{"compound": "clean m-WO₃(001) surface with an adsorbed W_4 cluster", "system": "lowest-lying isomer found, unreacted with the support", "method": "r2SCAN+rVV10", "remark": "this method missed its lab check; may include a change of the surface itself; an atom lies within the surface; includes a change of depth between the clusters; rests on an intact structure that is metastable against reacting with the surface", "energy to split into adsorbed clusters of 2 and 2 atoms [eV]": 0.54}
{"compound": "Fe_4 on bare wz-ZnO(101̄0)", "system": "lowest-lying isomer found, unreacted with the support", "method": "HSE06+D3(BJ)//r2SCAN+rVV10", "remark": "the same calculation in r2SCAN+rVV10 missed its lab check; rests on an intact structure that is metastable against reacting with the surface; the program warned about an electronic state; the flat form isn't level", "energy to split into adsorbed clusters of 2 and 2 atoms [eV]": 0.79}
{"compound": "Co_4 on clean rutile TiO₂(110)", "system": "lowest-lying isomer found, unreacted with the support", "method": "r2SCAN+rVV10", "remark": "this method missed its lab check; includes a change of depth between the clusters; depends on the slab's thickness", "energy to split into adsorbed clusters of 2 and 2 atoms [eV]": -0.03}